Simulation summary

With GGA-PBEsol, we obtain for Ag₅In (space group P-62m) a mean atomic volume of 17.3 Å³ per atom.

Calculations on TiPd2 (space group I4/mmm) (-1% uniaxial strain along [001]) with GGA-PBEsol yield a lowest zone-centre optic mode frequency (negative when imaginary) of 144.2 cm-1.

With LAK, we obtain for Mg₂SrBr₆ (space group P-62m) (remark: doubtful) a harmonic average of the effective mass of holes over crystal directions of 0.935 m0.

Calculations on WMoO6 (space group R3m) (-1% uniaxial strain along [0001]) with ωB97X yield a calculated E_g (direct) of 8.823 eV, an energy relative to the unstrained structure of 0.723 meV/atom and a uniaxial tensile stress (negative in compression) of -1.468 GPa.

Calculations on Sr₂CdO₃ (space group I4/mmm) with PBEsol+U (remark: doubtful) yield a harmonic average of the effective mass of holes over crystal directions of 1.283 m0.

With optB88-vdW, we obtain for ordered InP₀.₆Sb₀.₄ (space group R3m) a mean atomic volume of 30.7 Å³ per atom.

With HSE06, we obtain for InAlPSb (space group R3m) (in the GaAlPSb lattice) a calculated VBM–CBM gap of 0.28 eV.

With GGA-PBEsol, we obtain for LaNiCuSi (space group P6₃mc) an elastic constant C33 of 136.3 GPa, an elastic constant C44 of 22.30 GPa, a Poisson's ratio from the Hill-averaged bulk and shear moduli of 0.339, a longitudinal sound speed in the polycrystalline material of 4.730 km s⁻¹, a S-wave velocity of the polycrystalline material of 2.337 km s⁻¹ and an elastic-constant Debye temperature T_D of 300.3 K.

With LDA, we obtain for Mn₂FeNi (space group Pmm2) (at a pressure of 2 GPa) a density of states N(E) averaged over approximately E_F ± 0.2 eV of 1.123 states/eV per atom and a mean carrier speed at the Fermi energy of 2.294 10⁵ m/s.

Calculations on SrCuGe (space group P6₃/mmc) ((11-20)-plane biaxial strain: +1.6%, cell clamped out of plane) with PET-MAD-S 1.6 (machine-learned potential) yield an energy relative to the unstrained structure of 4.586 meV/atom and an average in-plane stress (σ_xx + σ_yy)/2 (tensile > 0) of 1.908 GPa.

With HSE06, we obtain for In₂GaAlO₆ (space group P-6m2) (+2.4% equibiaxial strain in (0001)) a calculated E_g (direct) of 3.653 eV.

With r²SCAN, we obtain for MnRh₂Ga (space group Fm-3m) a lowest zone-centre optic mode frequency (negative when imaginary) of 189.5 cm-1.

With HSE06, we obtain for NbGa₃ (space group I4/mmm) a density of states N(E) averaged over approximately E_F ± 0.4 eV of 0.115 states/eV per atom and a largest normal-mode wavenumber at the simulation cell's Brillouin-zone center of 274.7 cm-1.

With GGA-PBEsol, we obtain for Sc₃GaO₆ (space group R-3) a mean atomic volume of 11.3 Å³ per atom.

With MEAM (force field), we obtain for MnFe₂Co₃ (space group P2/m) a modulus of rigidity (Hill average) of 70.53 GPa, an aggregate Young's modulus Y (VRH) of 189.4 GPa, a Poisson's ratio from the Hill-averaged bulk and shear moduli of 0.343, a longitudinal sound speed in the polycrystalline material of 5.974 km s⁻¹, a S-wave velocity of the polycrystalline material of 2.923 km s⁻¹ and an elastic-constant Debye temperature T_D of 432.9 K.

Calculations on YCu₂In (space group Fm-3m) (in the HfCu₂In lattice) with rSCAN yield a density of states N(E) averaged over approximately E_F ± 0.2 eV of 0.285 states/eV per atom and a mean carrier speed at the Fermi energy of 7.307 10⁵ m/s.

With mBEEF, we obtain for Al2CO (space group I-42d) a CBM effective mass of 0.38 m0.

Calculations on SrYAl4 (space group F-43m) (-1% biaxial strain in the (110) plane) with PET-OMAD-S (machine-learned potential) yield a mean atomic volume of 20.9 Å³ per atom.

With r²SCAN, we obtain for TaVGe₂Si₂ (space group Amm2) an e-ph coupling constant of 0.287 and an electron MFP at 300 K of 10.79 nm.

With PET-MAD-S 1.6+D3(BJ) (machine-learned potential), we obtain for ScIn₃GaN₅ (space group R3m) (-2.25% equibiaxial strain in (0001)) a mean atomic volume of 14.0 Å³ per atom.

With GGA-PBEsol, we obtain for Li₂SnN₂ (space group P-3m1) (remark: without LO-TO splitting) a highest-frequency Γ mode without LO–TO splitting of 573 cm-1.

Calculations on CuCdAlTe3 (space group Cm) with GAM yield a mean atomic volume of 32.6 Å³ per atom.

With PET-OMat-S (machine-learned potential), we obtain for In₅AlP₃As₃ (space group P3m1) (remark: without LO-TO splitting) a highest-frequency Γ mode without LO–TO splitting of 345 cm-1.

With GGA-PBEsol, we obtain for SrPtTeO₆ (space group P312) (-1.5% equibiaxial strain in (0001)) a mean atomic volume of 14.0 Å³ per atom.